Simulation summary

* monoclinic HfO2, space group P21/c, with Y on 6.25% and V on 6.25% of cation sites, stress-free, one quasi-random Hf28Y2V2O64 cell: r2SCAN+rVV10 lattice parameter β of the monoclinic cell 98.7 deg, cell volume per cation 34.46 Å³
* monoclinic HfO2, space group P21/c, with Sc on 6.25% and P on 6.25% of cation sites, stress-free, one quasi-random Hf28Sc2P2O64 cell: r2SCAN+rVV10 lattice parameter β of the monoclinic cell 100.2 deg, cell volume per cation 34.55 Å³